HSE06 on r2SCAN geometries gives a Zn atom (bonded to 4 O; 2.52 Å from the defect) at interstitial H (charge +1; as a hydroxyl; nearest metals Ga at 2.3 Å, Zn at 2.5 Å, In at 2.6 Å, Ga at 3.0 Å and In at 3.2 Å) in In-Ga-Zn oxide (amorphous, 2:3:1 metal atomic ratio) (remark: such values missed their lab check; a learned potential made the glass) a zinc-67 quadrupolar coupling C_Q of 17.0 MHz.

PBEsol on HSE06 geometries gives Mg on Al's site next to interstitial H in wurtzite AlN [P63mc] (charge +1, spin 1/2, about Cs symmetry, nucleus: Al with 4 N at 1.87 to 1.91 Å, 1.91 Å from the atom with the most spin) a quadrupole coupling constant C_Q(²⁷Al) of 3.39 MHz and a Voronoi spin population of the atom of 0.003 electrons.

ωB97X-D3(BJ) gives the reactant complex of the gas-phase oxidative addition Cu(hfac) + HCl → CuH(hfac)Cl (singlet; hfac: hexafluoroacetylacetonate) a S − ΣS(free reactants) at 298 K, 1 bar of -123.5 J/(mol K) and a sum of Hirshfeld charges on the atoms of the first reactant of -0.18 e.

B3LYP-D4/C-PCM gives the TS2 structure on the Si–O cleavage pathway of SiF₃-OSi(OH)₃ (a molecular model of SiO₂) reacting with HF in water (1 further explicit water, etchant at 1 mol/L, associative path; at this point: H transfer) an internuclear distance of the scissile Si–O bond to the leaving group of 1.800 angstrom and an imaginary frequency magnitude of 206 cm^-1.

r2SCAN+rVV10 gives a (001)-oriented ferroelectric PbZr₀.₅Ti₀.₅O₃ film (P4mm) sandwiched between short-circuited TiC(001) electrodes (16 cation planes thick, ending in (Zr,Ti)O2 below and PbO above, ordered alloy, rock-salt TiC strained to fit the film, abrupt single-domain model, polarized toward the top interface) (remark: not checked against measurements; the electrode is strained by up to 7.7%) an out-of-plane lattice strain in the center of the film relative to bulk under the same in-plane strain of -0.8 %.

PBEsol on HSE06 geometries gives S_C–N_C in 4H-SiC [#186] (4H polytype, charge 0, spin 1/2, on the hexagonal site of C and the quasi-cubic site of C, about Cs symmetry, nucleus: Si with 4 C at 1.88 to 1.90 Å, 2.75 Å from the atom with the most spin, mean of 2 alike) (remark: probably depends on the cell's size; the isotropic part lacks core polarization) an isotropic hyperfine interaction with the ²⁹Si nucleus of -10.3 MHz and an anisotropic HF interaction constant b for ²⁹Si (defined by A∥ = a + 2b) of -1.82 MHz.

ωB97X-D3(BJ) gives the gas-phase reaction Ru(C2H5)Cp(CO)2 + Si(OH)(OSiH3)3 → Ru(C2H5)(OH)(CO)2 + Si(OSiH3)3(cyclo[CHCHCHCHCH]) (second reactant: a molecular model of a lone silanol; surface modeled: silica) a change in entropy from reactants to products at 298 K and 1 bar of -4.6 J/(mol K) and a reaction zero-point energy change ΔE_ZPE of -3.9 kJ/mol.

r²SCAN gives N bound to the C vacancy in Mo₂C [#60] (remark: not checked against measurements; the lowest interstitial has a host atom off its site, which may take a high barrier to reach; in the undisturbed crystal it would dissolve less, bind to vacancies more strongly and perhaps move faster) a common logarithm of the vacancy content per matrix atom that puts half of the N in N–vacancy complexes at 100 °C of -27.8, a common logarithm of the vacancy content per matrix atom that puts half of the N in N–vacancy complexes at 400 °C of -15.4 and a common logarithm of the vacancy content per matrix atom that puts half of the N in N–vacancy complexes at 800 °C of -9.7.

r²SCAN gives Zn_Ga–Sn_Ga in InGaZnO₄ [#10] (cation-ordered structure, total magnetic moment 1 μB for q = +1 and 0 μB for q = 0) (remark: one charge would lose its carrier to a band; depends on the cell's size; such values missed their lab check) an effective phonon frequency ħΩ for charge state +1 in the +1/0 configuration coordinate diagram of 27 meV, a relaxation energy in charge state 0, from the equilibrium geometry of charge state +1 of 0.32 eV, an electron–phonon coupling strength (Huang–Rhys factor) in charge state 0, from the geometry of charge state +1 of 5.6, an effective phonon frequency ħΩ for charge state 0 in the +1/0 configuration coordinate diagram of 34 meV and a FWHM at 0 K of the luminescence from electron capture by a centre of charge +1 of 0.34 eV.

PBE0-D3(BJ)/SMD//B3LYP-D4 with no outer waters gives the aqueous conversion of [InBr2(H2O)4]⁺ (octahedral, singlet) to [InBr2(H2O)5]⁺ (pentagonal bipyramidal, singlet) (balanced by liquid water) (remark: not checked against measurements) a change in standard Gibbs free energy at 25 °C of 29.3 kJ/mol.

DLPNO-CCSD(T)/CBS//B3LYP-D4 plus ωB97M-V/SMD solvation gives the Si-H bond of Si(OH)₃-H oxidized by aqueous H₂O₂ in the presence of F⁻ (3 additional explicit waters, 1 M preassociated etchant, alternative (not the lowest) path, multistep oxidation) (remark: this method missed its lab check) a Gibbs free energy barrier at 25 °C (largest rise from the reactants or any preceding minimum) of 95.2 kJ/mol.

rev-vdW-DF2 gives the reaction Ru(cymene)(chd)* → Ru(cyclo[C(C(CH3)2)CHCHC(CH3)CHCH])(chd)* + H* on Ru(0001) precovered with 7.5 O per nm² (1.59 nm² cell, chd: 1,3-cyclohexadiene, cymene: p-cymene) (remark: this method missed its lab check on clean surfaces' barriers; it binds differently on the clean surface) a transition-state destabilisation relative to the clean surface, both energies referenced to the gas (positive = less stable) of 1.01 eV.

GGA-PBEsol gives the band of the O-H stretch of weakly hydrogen-bonded OH bonded to Si (one mode per cell) at the reacting site after the step O-H* + O-Si(nPr)Cl2* → (O)2Si(nPr)Cl* + HCl (earlier: Si(nPr)Cl3 binds at O-H and loses Cl as HCl) on amorphous SiO2 with 4.1 OH per nm² (1.5 nm² cell) (remark: one small patch, and a learned potential made the glass; the product may have lower forms) an average interatomic distance in the bonds that stretch of 0.977 angstrom.

LDA predicts that the nonpolar orthorhombic Pbcn polymorph of HfO₂ at cation fractions of 6.25% Mg and 12.5% Ta (fully relaxed Hf₂₆Ta₄Mg₂O₆₄ supercell, one special quasi-random structure) (remark: not checked against measurements) has a relative energy with respect to the ferroelectric Pca2_1 phase of 96.1 meV per formula unit.

PBEsol ΔSCF on r2SCAN+rVV10 geometries predicts that a surface Zn atom (bonded to 2 F and O, and to Cl of the adsorbate; 1.2 Å below the adsorbate-free surface's top heavy atom) beside reacted ZrCl4 (split into Cl3F2Zr (with F2 from the slab, on O and Zn) and Cl (on Zn)) on fluorinated wurtzite ZnO(10-10), with 11.9 F per nm² (coverage 0.75 per nm²) (remark: its lab check passed, but had no case like this; the surface is metastable, as it has a lower form; other products may be lower) has a Zn 2p3/2 chemical shift referenced to the substrate's own Zn 2p3/2 line of 0.69 eV.

HISS gives the Ba_Zr defect in monoclinic ZrO₂ [#14] (N↑ − N↓ equivalent to 0 μB at q = 0 and 1 μB at q = -1) (remark: a lower electronic state was found; one charge is never the lowest (negative U); from an extrapolated curve; such barriers missed their lab check, and real ones can be far lower) a ΔE_b for electron capture, q = 0 (classical, from potential energy curves along the configuration coordinate) of 0.02 eV and a Marcus barrier height for electron trapping at the defect with charge 0 of 0.00 eV.

rev-vdW-DF2 predicts that an ordered monolayer of the thiol C11H25NS (R-SH → RS* + ½ H2, R = 11-aminoundecyl) on clean W(110) (4.04 × 10¹⁴ molecules/cm², 2 per cell) has a total number of gauche linkages in the tails of 0 per cell, a mean number of surface anchoring bonds of 3.5 per molecule and a mean S_ads–W_surf bond length of 2.61 angstrom.

r²SCAN gives the Hf_Ta defect in TaN [#187] (rich limits from the elemental reference phases or the onset of spontaneous vacancy formation, neglecting secondary compound phases) (remark: not checked against measurements) a Hf impurity formation energy in the Ta-rich limit, referenced to bulk Hf of -0.35 eV and a Hf impurity formation energy in the N-rich limit, referenced to bulk Hf of -3.00 eV.

LAK with a full core hole on r2SCAN geometries gives an O atom (neighbours Zn at 1.93 Å (which has 5 O), Zn at 1.97 Å (4 O), Zn at 1.98 Å (4 O), Zn at 1.98 Å (4 O)) in amorphous InZnO_x (In/Zn = 1/2) (defect-free quenched configuration #3, spectral broadening 1 eV, measured ZnO peak used as the energy calibration standard) (remark: such values missed their lab check; a learned potential made the glass) a 5th peak energy in O K-XANES (of 5 peaks) of 544.3 eV.

r²SCAN gives wurtzite GaN with 12.5% Mg and 4.17% W on the cation sublattice (unstressed single-domain crystal, disorder represented by a single Ga₄₀Mg₆W₂N₄₈ quasirandom cell) (remark: the same calculation in r2SCAN+rVV10 missed its lab check) a d33 of 3.7 pm/V, a d31 of -1.7 pm/V, a d15 of -2.7 pm/V and a d33,f (clamped film, along c) of 2.73 pm/V.

r²SCAN predicts that the 18 Zn atoms in In-Ga-Zn oxide (amorphous, 2:1:1 metal atomic ratio) (quenched sample no. 8, free of defects) (remark: not checked against measurements; a learned potential made the glass) has an initial-state contribution to the zinc 1s binding-energy shift, averaged over the 14 atoms bonded to 4 O and referenced to the average of all zinc atoms of 0.11 eV and an initial-state contribution to the zinc 1s binding-energy shift, averaged over the 3 atoms bonded to 5 O and referenced to the average of all zinc atoms of -0.36 eV.

r²SCAN predicts that an O atom (bonded to 2 In and 1 Ga; to 3 In and 1 Ga without the defect; 3.93 Å from the defect) at interstitial H (charge -1; as a hydroxyl; nearest metals Zn at 2.5 Å, In at 2.7 Å, Zn at 2.7 Å, Zn at 2.8 Å and In at 3.1 Å) in In-Ga-Zn oxide (amorphous, 2:1:3 metal atomic ratio) (remark: not checked against measurements; a learned potential made the glass; metals trap two of the electrons, and in HSE06 such forms are almost never as stable as charge +1; includes a lasting rearrangement of the glass; without the cell's charged background, about 0.2 eV higher per unit of positive charge; with the core hole its sign may differ) has an O 1s binding energy shift in the initial-state approximation, relative to the O mean in the pristine film of -0.09 eV and an initial-state oxygen 1s core-electron binding energy minus that of the same atom without the defect of -0.39 eV.

CCSD(T)//ωB97X-D3(BJ) predicts that the gas-phase protolysis SiH(CH3)3 + CH3C(O)OH → Si(CH3)3(OC(CH3)(O)) + H2 has a 298 K reaction enthalpy of -97.8 kJ/mol.

r2SCAN+rVV10 predicts that the reaction O-H* + HfCp(NMe2)3 → O-Hf(C5H5)(NMe2)2* + HNMe2 (first ligand exchange) on amorphous HfO2 with 6.7 OH per nm² (1.19 nm² cell) (remark: one patch of a glass that a learned potential made) has a Δμ_z per cell (z outward, surface after the step minus surface before, any gaseous product removed) of -0.25 e Å.